Simulation summary

PBEsol gives TiVO4 (Pnc2) (-3% uniaxial strain along [001]) a DOS near EF (about ±0.4 eV) of 0.417 states/eV per atom, a near-EF spin polarization of 91.49 %, a largest local magnetic moment (spin contribution) of 0.934 μ_B, an elastic strain energy of 6.932 meV per atom and a uniaxial tensile stress (negative in compression) of -7.318 GPa.
LDA gives a sheet of MoTe2 (+1.5% uniaxial strain in its plane, at right angles to a shortest lattice vector) a CBM depth below vacuum of 3.97 eV.
SevenNet-0 (machine-learned potential) gives strontium gold sulfide (SrAu₂S₄) (I4₁/a) an elastic constant C44 of 12.47 GPa, a Voigt-Reuss-Hill Poisson ratio ν_VRH of 0.401, a longitudinal wave speed cL in a polycrystal of 3.236 km s⁻¹, a polycrystalline shear wave velocity of 1.317 km s⁻¹ and a Debye temperature derived from elastic moduli of 154.8 K.
PBE predicts that a 2D slab of BaSb₂Te₄ has a valence band maximum below the vacuum level of 5.37 eV.